Task: estimate the r2SCAN+rVV10 result for a surface Ir atom (bonded to 9 Ir, and to C of the adsorbate; 1.1 Å below the adsorbate-free surface's top heavy atom) beside intact adsorbed Ru(EtCp)2 on (2×2) phase of fcc-site O on Ir(111) at 1/4 ML coverage (at a coverage of 0.98/nm²) (remark: partly dissociated, with a bond stretched by over 18%).
Answer: minimum Ir–Ir bond length 2.72 Å, Ir-Ir bond length (max) 2.78 Å and interatomic distance of the Ir-C bond (substrate to adsorbate) 2.10 Å